Simulation summary

AM05 run on ScMgAu2 (space group P4/mmm) finished: D(E) averaged from about 0.2 eV below to about 0.2 eV above EF = 0.487 states/eV per atom
PET-OMAD-S (machine-learned potential) run on SnGeSi6 (space group #25) finished: lowest Γ-point phonon frequency excluding acoustic modes (imaginary reported as negative) = 63.54 cm^-1
DFT (PBEsol) run on Ag2Al2TeSe3 (space group Pm) finished: D(E) averaged from about 0.4 eV below to about 0.4 eV above EF = 0.048 states/eV per atom, G_VRH = 15.67 GPa, Young's modulus (Voigt–Reuss–Hill average) = 42.47 GPa, highest zone-center phonon frequency of the computed cell = 410.9 cm^-1, ΔH_mix relative to AgAlTe2 (Pmn21) and AgAlSe2 (Pmn21) = 11.42 meV per atom, Poisson's ratio (Hill) = 0.355
DFT (LDA) run on SiGe7 (space group P-4m2) (remark: without LO-TO splitting) finished: maximum zone-center phonon frequency (no LO-TO splitting) = 396 cm^-1
DFT (PBEsol) run on Pb3GeSn2S2Se4 (space group Amm2) finished: volume per atom = 26 Å^3/atom
DFT (r2SCAN) run on NbTa3 (space group #71), at a pressure of 8 GPa finished: volume per atom = 17 Å^3/atom
DFT (r2SCAN) run on PbLaLiSeTe2 (space group #63) finished: lowest Γ-point phonon frequency excluding acoustic modes (imaginary reported as negative) = -34.07 cm^-1, ⟨ε∞⟩ = 9.693, zero-frequency electronic refractive index (directional average) = 3.113
r²SCAN+rVV10 run on Cd2HfO4 (space group #12), +1.5% biaxial strain parallel to (001) finished: volume per atom = 14 Å^3/atom
DFT (PBEsol) run on VWPd2 (space group #65) finished: bulk elastic modulus = 252 GPa
DFT (PBEsol) run on KRbTlI3 (space group #15) finished: volume per atom = 44 Å^3/atom
DFT (r2SCAN) run on ScIr2In (space group #225) finished: theoretical band-gap energy = 0.0 eV
B3LYP run on Hg3Zn2Te5 (space group #44) finished: theoretical band-gap energy = 0.9 eV
DFT (PBEsol) run on Sr2AgMg (space group #123) (remark: doubtful) finished: Fermi-surface average of vF = 3.985 10⁵ m/s, intraband plasma energy for polarisation parallel to the c axis = 4.169 eV
DFT (r2SCAN) run on NaLi2YP2 (space group P-3m1) finished: static dielectric constant κ = 24
DFT (r2SCAN) run on InGaGe2O7 (space group #74) (remark: doubtful: the cell and its end members may not have kept one structure) finished: ΔH_mix relative to In2Ge2O7 (Fd-3m) and Ga2Ge2O7 (Fd-3m) = -5.789 meV per atom
DFT (PBEsol) run on Cd4SSeTe2 (space group #25) finished: lowest Γ-point phonon frequency excluding acoustic modes (imaginary reported as negative) = -36.67 cm^-1
SCAN+rVV10 run on TaNi6Zn (space group #187) finished: volume per atom = 11 Å^3/atom
PET-OMat-S (machine-learned potential) run on YLiGa (space group #194), at a pressure of 4 GPa finished: lowest Γ-point phonon frequency excluding acoustic modes (imaginary reported as negative) = 101.5 cm^-1
DFT (PBEsol) run on ScAuO2 (space group #166) finished: Debye temperature from elastic wave velocities = 323.0 K
hybrid DFT (HSE06) run on wurtz-kesterite Cu2ZnSiS4 finished: enthalpy of formation = -0.7 eV per atom
hybrid DFT (HSE06) run on WMoSi (space group Pmmn) (remark: doubtful: it includes the strain energy of another functional's geometry) finished: enthalpy of formation = -0.2 eV per atom
DFT (PBEsol) run on ZrMoSe4 (space group #59), with the lattice vectors of ZrMoS4 finished: D(E) averaged from about 0.4 eV below to about 0.4 eV above EF = 0.596 states/eV per atom
PET-MAD-S 1.6 (machine-learned potential) run on Sn3Ge8Si (space group #156), [11-20]–[0001] shear strain: +2.25% (remark: without LO-TO splitting) finished: maximum zone-center phonon frequency (no LO-TO splitting) = 379 cm^-1
optPBE-vdW run on Al2Te2BrI (space group #8) finished: mh* (harmonic average over directions) = 0.597 m₀, G_VRH = 6.58 GPa, Young's modulus (Voigt–Reuss–Hill average) = 16.62 GPa, Poisson's ratio (Hill) = 0.263